{"compound": "Ti2RhC", "space_group": "R-3m", "method": "DFT (r2SCAN)", "density of states within about 0.4 eV of the Fermi level [states/eV per atom]": 0.627}
{"compound": "Sc5GeS5", "space_group": "#12", "system": "point defect Se_S (site 2 of 3), substitution level 1/20", "method": "DFT-PBEsol", "density of states within about 0.4 eV of the Fermi level [states/eV per atom]": 0.218}
{"compound": "rock-salt HfN", "space_group": "Fm-3m", "method": "TASK", "density of states within about 0.4 eV of the Fermi level [states/eV per atom]": 0.272}
{"compound": "Ni4Ru3FeNb4Mg4", "space_group": "#215", "method": "BEEF-vdW", "density of states within about 0.4 eV of the Fermi level [states/eV per atom]": 0.818, "energy of mixing from MgNbRuNi and MgNbFeNi in the F-43m structure [meV/atom]": 2.115}
{"compound": "L12 Pt3Ti", "space_group": "#221", "method": "TPSS", "density of states within about 0.4 eV of the Fermi level [states/eV per atom]": 0.763}
{"compound": "Ir2NbTiY", "space_group": "#119", "system": "point defect Ni_Ir, substitution level 1/10", "method": "DFT-PBEsol", "density of states within about 0.4 eV of the Fermi level [states/eV per atom]": 0.690}
{"compound": "Zn3Ag4", "space_group": "#191", "system": "point defect Au_Ag (14-fold site), Au doping level: 6.25%", "method": "TM", "remark": "doubtful: the cells may differ in a second way, such as a distortion that only some of them made, so their differences needn't come from the stated change", "density of states within about 0.4 eV of the Fermi level [states/eV per atom]": 0.313}
{"compound": "Co4RuZr", "space_group": "#216", "method": "SOGGA11", "density of states within about 0.4 eV of the Fermi level [states/eV per atom]": 1.433, "spin polarisation near the Fermi level [%]": -44.23, "largest spin moment on one atom [μB]": 1.441}
{"compound": "NiWP", "space_group": "#157", "system": "point defect As_P (3-fold site), substitution level 1/9", "method": "DFT-PBEsol", "density of states within about 0.4 eV of the Fermi level [states/eV per atom]": 0.591}
{"compound": "Ag4CuIn", "space_group": "P4/mmm", "system": "Mg substituting for Ag (13-fold site), 1 in 16", "method": "DFT (r2SCAN)", "remark": "doubtful", "density of states within about 0.4 eV of the Fermi level [states/eV per atom]": 0.301}
{"compound": "HfZrCo2Ni2In2", "space_group": "P-4m2", "method": "hybrid DFT (HSE06)", "density of states within about 0.4 eV of the Fermi level [states/eV per atom]": 0.147, "spin polarisation near the Fermi level [%]": 80.59, "largest spin moment on one atom [μB]": 1.794, "energy of mixing from HfCoNiIn and ZrCoNiIn in the F-43m structure [meV/atom]": 0.063}
{"compound": "PdCu2SiTe4", "space_group": "#121", "system": "point defect v_Si[0], 32-atom host supercell", "method": "vdW-DF-cx", "density of states within about 0.4 eV of the Fermi level [states/eV per atom]": 0.627}